{"compound": "Cs₂NbBr₂I₄", "space_group": "C2/m", "system": "(001) surface, film thickness 13.1 Å", "method": "TM", "work function Φ [eV]": 4.13}
{"compound": "BaSn2Te3", "space_group": "Pmc21", "method": "PET-MAD-S 1.6 (machine-learned potential)", "V/N [Å³/atom]": 36.2}